Calculated properties

r2SCAN run on Ba₂Nb₅O₉ (P4/mmm), Cd at the Nb position (Cd_{Nb}) (5-fold site), site fraction 1/10 finished: ΔE_sub = 2.93 eV
rev-vdW-DF2 run on Mg2InBi (Pmmn), (100) surface, 8.0 Å film (remark: doubtful: it includes the strain energy of another functional's geometry) finished: surface energy γ = 0.42 J/m2